## α-cristobalite SiO2(101) with 4.9 single silanols per nm², band of the Si-O stretch of O bonded to C and Si (mixed with the symmetric Si-C stretch of CH3 bonded to Si; one mode per cell) at the reacting site after the step O-H* + SiMe3(OEt) → O-SiMe2(OEt)* + CH4, 1.6 nm² cell
PBEsol results
remark: not checked against measurements; the product may have lower forms; rough, from few k-points
integrated IR absorption intensity per cell, summed over both in-plane polarisations: 50 km/mol

## amorphous InGaZnO4 slab bearing 6.9 OH per square nanometer of surface, band of the bend of OH bonded to two Zn (the higher in wavenumber of 2 such; one mode per cell) at the reacting site after the step O-H* + MoO2Cl2 → O-MoO2Cl* + HCl, 1.2 nm² cell
r²SCAN+rVV10 results
remark: not checked against measurements; one small patch, and a learned potential made the glass; the product may have lower forms
infrared intensity per cell for polarization perpendicular to the surface: 0.0 km/mol

## (NH2 + H)/Si(100)-(2×1) with one pair on every dimer and all pairs oriented alike along the row, band of the antisymmetric N-H stretch of NH2 bonded to Si (the lower in wavenumber of 2 such; one mode per cell) at the reacting site after the step N-H* + MoO2Cl2 → N-MoO2Cl* + HCl, 1.2 nm² cell
rev-vdW-DF2 results
remark: not checked against measurements; the product may have lower forms
infrared intensity per cell for polarization perpendicular to the surface: 2.0 km/mol

## pristine Mo(110) slab, band of the rock of CH3 bonded to three Mo (the higher in wavenumber of 2 such; one mode per cell) at the reacting site after the step InMe3 → InMe2* + Me*, 1.1 nm² cell
PBEsol results
remark: not checked against measurements; the product may have lower forms
infrared intensity per cell for polarization perpendicular to the surface: 0.0 km/mol

## pristine Ru(0001) slab, band of the antisymmetric C-H stretch of CH3 bonded to N (2 modes per cell) at the reacting site after the step SiMe3* → SiMe2* + Me* (earlier: SiMe3(NMe2) dissociates at its bond to NMe2), 1.0 nm² cell
PBEsol results
remark: not checked against measurements; the product may have lower forms
infrared intensity per cell for polarization perpendicular to the surface: 0.9 km/mol

## amorphous Si3N4 surface terminated with 4.3 NH2 and 4.3 NH groups per nm², band of the Si-N stretch of NH2 bonded to Si (mixed with the motion of the slab's own bonds; the higher in wavenumber of 2 such; 2 modes per cell) at the reacting site after the step N-H* + SiMe3(NMe2) → N-SiMe3* + HNMe2, 1.2 nm² cell
rev-vdW-DF2 results
remark: not checked against measurements; one small patch, and a learned potential made the glass; the product may have lower forms
infrared intensity per cell for polarization perpendicular to the surface: 31 km/mol